Simulation summary

Compound & Space group & Case & Method & Remark & Isotropic ⁶⁹Ga hyperfine coupling a [MHz] & Axial ⁶⁹Ga hyperfine coupling b (A∥ = a + 2b) [MHz] \\
\hline
wurtzite GaN & P63mc & O on N's site next to a vacancy of Ga, charge +1, spin 3/2, about Cs symmetry, nucleus: Ga with 4 N at 1.93 to 1.94 Å, 1.93 Å from the atom with the most spin, mean of 2 alike, the higher in isotropic coupling's size of 2 such & DD-PBE0 on HSE06 geometries & a state with opposed spins is lower; the ground state is unsure; the isotropic part lacks core polarization & -34.4 & -0.44 \\